Calculations on Al$_5$InSb$_2$As$_4$ in P3m1, No. 156 with r2SCAN yield an electron band mass of 0.11 m_0.
Calculations on LaCuO3 in R-3c (+2% uniaxial strain along [11-20]) with LAK yield a DOS within ~0.2 eV of E$_F$ of 0.245 states/eV per atom.